Calculated properties

We ran DFT (r2SCAN) on monoclinic Fe2VS4 in Cm and found that its formation energy is -0.76 eV/atom. When rhombohedral ScAlF6 in R-3 is calculated with DFT (r2SCAN), the cell volume per atom is 13.0 A^3/atom. When orthorhombic CsAuTe in Pmma is calculated with r2SCAN+rVV10, the a-axis electron effective mass is 0.18 mₑ, the electron mass parallel to the b-axis is 0.62 mₑ and the electron m* (∥ c) is 0.80 mₑ. When tetragonal LaNiGa2Al4 in P4/mmm is calculated with DFT (r2SCAN), the ħω_p (intraband, unscreened) is 4.22 eV, the lowest principal unscreened plasma frequency is 3.54 eV, the lowest plasmon energy is 14.72 eV, the solar absorptivity of the opaque material is 43 %, the VLT (10 nm film) is 21 % and the width of the photon-energy range with hyperbolic dispersion is 0.00 eV. When rhombohedral Pd3Au3In in R-3m is calculated with DFT (r2SCAN), the shortest Pd–Au distance is 2.74 angstrom and the shortest Pd–In distance is 2.74 angstrom. When tetragonal Rb2RhBr2Cl4 in I4/mmm is calculated with r2SCAN+rVV10, the shortest Rh–Cl distance is 2.34 angstrom, the shortest Rh–Br distance is 2.45 angstrom and the shortest Rb–Cl distance is 3.47 angstrom. We ran r2SCAN+rVV10 on rhombohedral Sn3Sb4 in R-3m and found that its ħω_p (intraband, unscreened) is 4.19 eV, its lowest principal unscreened plasma frequency is 4.08 eV, its lowest plasmon energy is 14.81 eV, its LSPR quality factor −ε′/ε″ (λ = 633 nm) is 1.6, its solar absorptivity of the opaque material is 15 % and its VLT (10 nm film) is 13 %. We ran DFT (r2SCAN) on ZrNiAuAl in P63mc and found that its absorptive part ε2 of the interband dielectric function averaged from 800 to 2500 nm is 23. We ran DFT (r2SCAN) on rhombohedral AgAl7 in R-3m and found that its PDOS(EF) of silver 4d orbitals per eV per atom of Ag is 0.055 and its PDOS(EF) of aluminum 3p orbitals per eV per atom of Al is 0.24. When Na2CaMnF6 in R3 is calculated with r2SCAN+U, the avg. spin mag. moment per Mn (own + induced) is 5 μ_B. When monoclinic Cu3SnSe2S2 in C2 is calculated with DFT (r2SCAN), the PDOS(EF) of copper 3d orbitals per eV per atom of Cu is 0.56, the PDOS(EF) of tin 5s orbitals per eV per atom of Sn is 0.013, the PDOS(EF) of tin 5p orbitals per eV per atom of Sn is 0.047, the PDOS(EF) of selenium 4p orbitals per eV per atom of Se is 0.57 and the PDOS(EF) of sulfur 3p orbitals per eV per atom of S is 0.42. We ran r2SCAN+rVV10 on monoclinic NaLiTeSe3 in P21/m and found that its magnitude of the Li quadrupole coupling constant is 0.039 MHz, its maximum lithium nuclear quadrupole resonance (NQR) frequency is 0.020 MHz, its principal EFG component Vzz at the Te site is 1.63 ×10²¹ V/m² and its electric field gradient asymmetry η at the tellurium nucleus is 1.